Computed values

Compound & Space group & Method & Result \\
\hline
MnB$_2$H$_8$ & I4$_1$/acd, no. 142 & r2SCAN & electrons per atom (filled shells, Mn 3d) 5.3; band centre from the valence band top (filled shells, Mn 3d) -1.57 eV; electrons per atom (filled shells, B 2p) 2.8; band centre from the valence band top (filled shells, B 2p) -2.58 eV; electrons per atom (filled shells, H 1s) 1.0; band centre from the valence band top (filled shells, H 1s) -3.82 eV \\
C$_{12}$H$_{12}$F$_6$N$_2$O$_4$Si & P2$_1$/c, no. 14 & r2SCAN+rVV10 & electrons per atom (filled shells, N 2p) 3.5; band centre from the valence band top (filled shells, N 2p) -5.94 eV; electrons per atom (filled shells, H 1s) 0.6; band centre from the valence band top (filled shells, H 1s) -5.64 eV; electrons per atom (filled shells, Si 3p) 0.6; band centre from the valence band top (filled shells, Si 3p) -4.66 eV \\
SnRbBr$_2$F & P2$_1$/m, no. 11 & r2SCAN+rVV10 & electrons per atom (filled shells, Br 4p) 5.5; band centre from the valence band top (filled shells, Br 4p) -1.98 eV; electrons per atom (filled shells, F 2p) 5.7; band centre from the valence band top (filled shells, F 2p) -4.17 eV \\
HgAsF$_7$ & P2$_1$/c, no. 14 & r2SCAN+rVV10 & electrons per atom (filled shells, F 2p) 5.6; band centre from the valence band top (filled shells, F 2p) -2.46 eV \\